PBEsol ΔSCF on r2SCAN+rVV10 geometries predicts that a C atom (bonded to 2 F and C, and to O of the surface) of intact adsorbed hexafluorobutadiene on clean monoclinic HfO₂(001) surface (coverage 0.95 per nm²) (remark: not checked against measurements; the surface is metastable, as it has a lower form; at best metastable, as a reacted form is lower; a bond of the surface opens; less sure, as electrons probably drifted into a level that the hole pulls down) has a C 1s binding energy shift relative to C bonded to 2 F and C in gas-phase C₄F₆ of 0.50 eV.
HSE06 ΔSCF on r2SCAN+rVV10 geometries gives a C atom (bonded to 2 H, C and P) of intact adsorbed BuPO3H2 on amorphous SiO₂ with a surface fluorine density of 4.1 nm⁻² (coverage 0.69 per nm²) (remark: not checked against measurements; one small patch, and a learned potential made the glass; the surface is metastable, as it has a lower form) a core-level C 1s binding-energy shift (relative to C bonded to 2 H, C and P in gaseous BuPO3H2) of 0.94 eV.
PBEsol ΔSCF on r2SCAN+rVV10 geometries predicts that a C atom (bonded to 3 H and Si; one of 3 alike) of intact adsorbed SiMe3(NMe2) on bare amorphous Al2O3 (coverage 0.90 per nm²) (remark: not checked against measurements; one small patch, and a learned potential made the glass; at best metastable, as a reacted form is lower) has a XPS chemical shift of C 1s with respect to C bonded to 3 H and one Si in gaseous (dimethylamino)trimethylsilane of 0.52 eV.
PBEsol ΔSCF on r2SCAN+rVV10 geometries gives a C atom (in a molecule with no bond to the surface; bonded to 2 C and Si) of intact adsorbed SiPh(OMe)3 on β-Si₃N₄(0001) surface with 6.0 NH₂ and 6.0 NH groups per nm² (coverage 0.67 per nm²) (remark: not checked against measurements; less sure, as electrons probably drifted into a level that the hole pulls down) a core-level C 1s binding-energy shift (relative to C bonded to 2 C and Si in gaseous SiPh(OMe)3) of -0.77 eV.
PBEsol ΔSCF on r2SCAN+rVV10 geometries gives a C atom (in C9H17N2Zr; bonded to 3 H and N; one of 4 alike) of the adsorbed product of the step O-H* + ZrCp(NMe2)3 → O-Zr(C5H5)(NMe2)2* + HNMe2 on (OH + H)/Ge(100)-(2×1) (one pair per dimer, all OH on one side of the row) (coverage 0.78 per nm²) (remark: not checked against measurements; the product may have lower forms) a C 1s BE shift vs. C bonded to 3 H and N in ZrCp(NMe2)3(g) of -0.98 eV.
r2SCAN ΔSCF on r2SCAN+rVV10 geometries gives a C atom (bonded to 2 H and 2 C) of intact adsorbed (3-dimethylaminopropyl)dimethylindium on pristine Cu(111) (coverage 1.14 per nm²) (remark: not checked against measurements; partly dissociated, with a bond stretched by over 18%; at best metastable, as a reacted form is lower) a core-level C 1s binding-energy shift (relative to C bonded to 2 H and 2 C in gaseous InMe2(dmp), after adding the adsorbate-free surface's work function) of -1.24 eV, an initial-state part of the C 1s shift (relative to C bonded to 2 H and 2 C in gaseous InMe2(dmp), after adding the adsorbate-free surface's work function) of 0.94 eV and a final-state (screening) part of the C 1s shift (relative to C bonded to 2 H and 2 C in gaseous InMe2(dmp), after adding the adsorbate-free surface's work function) of -2.18 eV.
HSE06 ΔSCF on r2SCAN+rVV10 geometries predicts that a C atom (bonded to H and 2 C, and to Zn of the surface) of intact adsorbed acetylacetone (enol) on hydroxyl-terminated wurtzite ZnO(0001) with bridging OH at a surface density of 5.6 nm⁻² (coverage 0.92 per nm²) (remark: not checked against measurements; the slab has an unscreened polarization field; at best metastable, as a reacted form is lower; a bond of the surface opens) has a BE(C 1s) − BE(C 1s of C bonded to H and 2 C in Hacac gas) of -2.90 eV.
r2SCAN ΔSCF on r2SCAN+rVV10 geometries predicts that a C atom (bonded to H, N and 2 C; C-N 1.48 Å, C-C 1.53 to 1.54 Å) of intact adsorbed SiH3(NiPr2) on hydroxylated m-ZrO₂(1̄11) at a bridging OH coverage of 4.5 nm⁻² (coverage 0.75 per nm²) (remark: not checked against measurements; a bond of the surface opens) has a core-level C 1s binding-energy shift (relative to C bonded to H, N and 2 C in gaseous SiH3(NiPr2)) of -1.42 eV, an initial-state part of the C 1s shift (relative to C bonded to H, N and 2 C in gaseous SiH3(NiPr2)) of -0.41 eV and a final-state (screening) part of the C 1s shift (relative to C bonded to H, N and 2 C in gaseous SiH3(NiPr2)) of -1.01 eV.
HSE06 ΔSCF gives a C atom (bonded to 1 O at 1.46 Å and 3 Si at 1.82 to 1.93 Å; 2.6 Å from the defect's centre; 0.8 Å into the 4H-SiC from the interface) at N on C's site with added H (charge +2; 0.5 Å into the 4H-SiC from the interface) in a stack of SiO₂ on (112̄0) 4H-SiC (remark: atoms' shifts narrowly missed their lab check; one small model of the interface) a C 1s core-level shift relative to the mean binding energy inside defect-free 4H-SiC of 2.80 eV.
r2SCAN ΔSCF gives the Be_Si–Mg_Si pair in 4H-silicon carbide (4H polytype, charge -2, on the Si site with 4 C at 1.88 to 1.89 Å, atom: C with 1 Be at 1.77 Å, 2 Si at 1.84 to 1.85 Å and 1 Mg at 2.18 Å, 1.8 Å from the defect) (remark: such values missed their lab check; the ground state's spin is unsure; less sure, as charge may have moved towards the hole) a C 1s XPS chemical shift vs. the equivalent site in the defect-free crystal of -1.67 eV, a ΔEB(C 1s) relative to the perfect-crystal C site average of -1.70 eV and a ΔEB(C 1s) due to final-state effects (vs. the same site in the pristine host) of -1.15 eV.